4H-CSi, Sc(Si)–C(i) complex, cubic-like Si lattice site (k), N↑ − N↓ = 1 at charge 0 and 0 at charge -1 (moments in μB), local-minimum but not lowest-energy structure at charge -1
functional: HISS + one-dimensional multiphonon theory with HSE06 coupling
remark: such values missed their lab check badly, and real capture can be far faster
direct non-radiative multiphonon capture cross-section for electrons at 300 K, defect initially in charge state 0: 1.6e-16 cm²

monoclinic O2Zr, substitutional vanadium on the zirconium site, net magnetization 2 μB (q = -1), 3 μB (q = -2)
functional: DD-r2SCAN + one-dimensional multiphonon theory with HSE06 coupling
remark: from an extrapolated curve; such values missed their lab check badly, and real capture can be far faster
direct non-radiative multiphonon capture cross-section for electrons at 300 K, defect initially in charge state -1: 6.1e-18 cm²

α-Al2O3 (R-3c), C on Al's site next to a vacancy of O, net spin 1 μB at charge +2 and 0 μB at charge +1
functional: r2SCAN + one-dimensional multiphonon theory with HSE06 coupling
remark: one charge is never the lowest (negative U); a lower electronic state was found; one vibration describes it poorly; other routes probably dominate; depends on where the coupling is taken; such values missed their lab check badly, and real capture can be far faster
direct non-radiative multiphonon capture cross-section for electrons at 300 K, defect initially in charge state +2: 2.1e-20 cm²

rutile O2Ti, Pd(Ti), net magnetization 2 μB (q = +2), 1 μB (q = +1)
functional: HISS + one-dimensional multiphonon theory with HSE06 coupling
remark: the same atoms are lower as another defect; depends on the cell's size; the host also self-traps holes; from an extrapolated curve; such values missed their lab check badly, and real capture can be far faster
direct multiphonon hole capture cross-section at 300 K, charge state +1: 2.8e-15 cm²

Ge-I, P(Ge)–Sb(Ge) complex, net magnetization 0 μB (q = +2), 1 μB (q = +1)
functional: HSE06 + one-dimensional multiphonon theory
remark: one charge is never the lowest (negative U); the pair isn't bound at some charges; from an extrapolated curve; near or past the s-wave limit, so it only shows fast capture; such values missed their lab check badly, and real capture can be far faster
direct non-radiative multiphonon capture cross-section for electrons at 300 K, defect initially in charge state +2: 3e-13 cm²
direct non-radiative multiphonon capture cross-section for electrons at 150 K, defect initially in charge state +2: 2.9e-13 cm²
direct non-radiative multiphonon capture cross-section for electrons at 450 K, defect initially in charge state +2: 2.7e-13 cm²
electron capture coefficient Cn at 300 K by direct multiphonon capture, initial charge state +2: 7.6e-06 cm³/s
thermal activation energy of σn near 300 K, electron capture at q = +2: 0.00 eV

zinc-blende AsGa (#216), Zn(Ga)–v(As) complex, net magnetization 1 μB (q = -1), 0 μB (q = -2)
functional: DD-r2SCAN + one-dimensional multiphonon theory with HSE06 coupling
remark: one charge is never the lowest (negative U); one vibration describes it poorly; such values missed their lab check badly, and real capture can be far faster
direct non-radiative multiphonon capture cross-section for electrons at 300 K, defect initially in charge state -1: 1.4e-16 cm²

hexagonal La2O3, Sb(La), μ_tot(q = +2) = 0 μB, μ_tot(q = +1) = 1 μB, q = +1 in a metastable atomic configuration
functional: HISS + one-dimensional multiphonon theory with HSE06 coupling
remark: one charge is never the lowest (negative U); one vibration describes it poorly; other routes probably dominate; depends on where the coupling is taken; such values missed their lab check badly, and real capture can be far faster
direct non-radiative multiphonon capture cross-section for electrons at 300 K, defect initially in charge state +2: 1.1e-14 cm²

zinc-blende GaSb, O(Sb), net magnetization 0 μB (q = +1), 1 μB (q = 0)
functional: HISS + one-dimensional multiphonon theory with HSE06 coupling
remark: one charge is never the lowest (negative U); from an extrapolated curve; such values missed their lab check badly, and real capture can be far faster
direct multiphonon hole capture cross-section at 300 K, charge state 0: 1.2e-15 cm²

antiferrodistortive O3SrTi, Mn(Ti), net magnetization 3 μB (q = 0), 4 μB (q = -1)
functional: DD-r2SCAN + one-dimensional multiphonon theory with HSE06 coupling
remark: depends on the cell's size; may include a distortion of the host itself; other routes probably dominate; such values missed their lab check badly, and real capture can be far faster
direct multiphonon hole capture cross-section at 300 K, charge state -1: 1.6e-18 cm²

zinc-blende AlAs, H(i), net magnetization 1 μB (q = 0), 0 μB (q = -1)
functional: DD-r2SCAN + one-dimensional multiphonon theory with HSE06 coupling
remark: one charge is never the lowest (negative U); from an extrapolated curve; other routes probably dominate; such values missed their lab check badly, and real capture can be far faster
direct multiphonon hole capture cross-section at 300 K, charge state -1: 2.5e-17 cm²

monoclinic HfO2, W(Hf)–v(O) complex, at the O site with 3 Hf neighbors (average distance 2.08 Å), spin moment 2 μB in the -2 charge state and 1 μB in the -3 charge state
functional: DD-r2SCAN + one-dimensional multiphonon theory with HSE06 coupling
remark: the spin is unsure; other routes probably dominate; such values missed their lab check badly, and real capture can be far faster
direct non-radiative multiphonon capture cross-section for electrons at 300 K, defect initially in charge state -2: 1e-20 cm²

zincite (OZn), In(Zn)–H(i) complex, μ_tot(q = +1) = 1 μB, μ_tot(q = 0) = 0 μB, q = 0 in a metastable atomic configuration
functional: DD-r2SCAN + one-dimensional multiphonon theory with HSE06 coupling
remark: one charge is never the lowest (negative U); the pair isn't bound at some charges; near or past the s-wave limit, so it only shows fast capture; such values missed their lab check badly, and real capture can be far faster
direct non-radiative multiphonon capture cross-section for electrons at 300 K, defect initially in charge state +1: 3.7e-12 cm²

MgO (Fm-3m), Sc on Mg's site, net spin 0 μB at charge +1 and 1 μB at charge 0
functional: HISS + one-dimensional multiphonon theory with HSE06 coupling
remark: the carrier changes its orbital on the way; from an extrapolated curve; other routes probably dominate; such values missed their lab check badly, and real capture can be far faster
direct non-radiative multiphonon capture cross-section for electrons at 300 K, defect initially in charge state +1: 1.1e-16 cm²

GaInO4Zn (#10), Sn(In)–O(i) complex, ordered-cation cell, In site, coordination number 6 (O), d_avg = 2.19 Å, M = 1 μB (q = 0), M = 0 μB (q = -1)
functional: HSE06 + one-dimensional multiphonon theory
remark: one charge is never the lowest (negative U); it has rearranged away from the named sites; the pair isn't bound at some charges; the carrier changes its orbital on the way; one vibration describes it poorly; such values missed their lab check badly, and real capture can be far faster
direct non-radiative multiphonon capture cross-section for electrons at 300 K, defect initially in charge state 0: 4.7e-21 cm²
direct non-radiative multiphonon capture cross-section for electrons at 450 K, defect initially in charge state 0: 1.8e-19 cm²
electron capture coefficient Cn at 300 K by direct multiphonon capture, initial charge state 0: 1.1e-13 cm³/s
thermal activation energy of σn near 300 K, electron capture at q = 0: 0.28 eV

alpha-quartz O2Si (#154), Ge(Si)–v(O) complex, net magnetization 0 μB (q = +2), 1 μB (q = +1)
functional: HISS + one-dimensional multiphonon theory with HSE06 coupling
remark: one charge is never the lowest (negative U); an unsure charge correction; the carrier changes its orbital on the way; one vibration describes it poorly; from an extrapolated curve; other routes probably dominate; such values missed their lab check badly, and real capture can be far faster
direct non-radiative multiphonon capture cross-section for electrons at 300 K, defect initially in charge state +2: 1.3e-17 cm²

beta-N4Si3 (#176), C(Si)–v(N) complex, N site, CN = 3 (Si), d_avg = 1.73 Å, M = 1 μB (q = 0), 0 μB (q = -1), metastable at q = -1
functional: HSE06 + one-dimensional multiphonon theory
remark: from an extrapolated curve; other routes probably dominate; such values missed their lab check badly, and real capture can be far faster
direct multiphonon hole capture cross-section at 300 K, charge state -1: 1.1e-21 cm²
direct multiphonon hole capture cross-section at 150 K, charge state -1: 3.7e-22 cm²
direct multiphonon hole capture cross-section at 450 K, charge state -1: 5.5e-21 cm²
hole trapping coefficient at 300 K via direct multiphonon emission, trap charge state -1 prior to capture: 1.3e-14 cm³/s
thermal activation energy of σp near 300 K, hole capture by the defect in charge state -1: 0.08 eV

HfZrO4 (Pc), W on Hf's site next to interstitial H, net spin 1 μB at charge -2 and 0 μB at charge -3, in a metastable form at charge -3
functional: HISS + one-dimensional multiphonon theory with HSE06 coupling
remark: such values missed their lab check badly, and real capture can be far faster
direct non-radiative multiphonon capture cross-section for electrons at 300 K, defect initially in charge state -2: 2.2e-19 cm²

c-Si, N(Si)–Sn(Si) complex, net magnetization 1 μB (q = 0), 0 μB (q = -1)
functional: HISS + one-dimensional multiphonon theory with HSE06 coupling
remark: such values missed their lab check badly, and real capture can be far faster
direct non-radiative multiphonon capture cross-section for electrons at 300 K, defect initially in charge state 0: 6.3e-14 cm²

Si2N2O (Cmc21), Bi on Si's site, net spin 0 μB at charge -1 and 1 μB at charge -2
functional: DD-r2SCAN + one-dimensional multiphonon theory with HSE06 coupling
remark: it has rearranged away from the named sites; one charge is never the lowest (negative U); such values missed their lab check badly, and real capture can be far faster
direct non-radiative multiphonon capture cross-section for electrons at 300 K, defect initially in charge state -1: 1.8e-19 cm²

sphalerite-type CdTe, Tc(Cd), net magnetization 4 μB (q = +1), 5 μB (q = 0)
functional: r2SCAN + one-dimensional multiphonon theory with HSE06 coupling
remark: the spin is unsure; other routes probably dominate; such values missed their lab check badly, and real capture can be far faster
direct non-radiative multiphonon capture cross-section for electrons at 300 K, defect initially in charge state +1: 5.2e-24 cm²

rutile O2Sn (#136), Cr(Sn), net magnetization 2 μB (q = 0), 3 μB (q = -1)
functional: HSE06 + one-dimensional multiphonon theory
remark: other routes probably dominate; such values missed their lab check badly, and real capture can be far faster
direct non-radiative multiphonon capture cross-section for electrons at 300 K, defect initially in charge state 0: 2.9e-19 cm²
direct non-radiative multiphonon capture cross-section for electrons at 150 K, defect initially in charge state 0: 3.9e-19 cm²
direct non-radiative multiphonon capture cross-section for electrons at 450 K, defect initially in charge state 0: 2.6e-19 cm²
electron capture coefficient Cn at 300 K by direct multiphonon capture, initial charge state 0: 7.2e-12 cm³/s
thermal activation energy of σn near 300 K, electron capture at q = 0: -0.01 eV
direct multiphonon hole capture cross-section at 300 K, charge state -1: 1.9e-15 cm²

wurtzite GaN (#186), Ca(Ga)–Cd(Ga) complex, net magnetization 1 μB (q = +1), 0 μB (q = 0)
functional: r2SCAN + one-dimensional multiphonon theory with HSE06 coupling
remark: the spin is unsure; may be a broken-symmetry spin state; one charge would lose its carrier to a band; depends on the cell's size; such values missed their lab check badly, and real capture can be far faster
direct multiphonon hole capture cross-section at 300 K, charge state 0: 5.5e-17 cm²

monoclinic Ga2O3, Zr(Ga)–v(Ga) complex, at Ga sites with 4 O neighbors (average 1.84 Å) and 4 O neighbors (average 1.84 Å), spin moment 1 μB in the -1 charge state and 0 μB in the -2 charge state, with the -1 charge state in a metastable structure
functional: r2SCAN + one-dimensional multiphonon theory with HSE06 coupling
remark: it has rearranged away from the named sites; one charge is never the lowest (negative U); such values missed their lab check badly, and real capture can be far faster
direct non-radiative multiphonon capture cross-section for electrons at 300 K, defect initially in charge state -1: 2.7e-20 cm²

rhombohedral AlLaO3, substitutional vanadium on the aluminum site, net magnetization 1 μB (q = +1), 2 μB (q = 0)
functional: HSE06 + one-dimensional multiphonon theory
remark: from an extrapolated curve; depends on where the coupling is taken; such values missed their lab check badly, and real capture can be far faster
direct multiphonon hole capture cross-section at 300 K, charge state 0: 4.9e-22 cm²
direct multiphonon hole capture cross-section at 150 K, charge state 0: 7e-23 cm²
direct multiphonon hole capture cross-section at 450 K, charge state 0: 4.8e-21 cm²
hole trapping coefficient at 300 K via direct multiphonon emission, trap charge state 0 prior to capture: 3.5e-15 cm³/s
thermal activation energy of σp near 300 K, hole capture by the defect in charge state 0: 0.12 eV